1. CaSnS2 (P4/mmm): rMS-RPBEl total energy with respect to the P21/m structure -22.88 meV per atom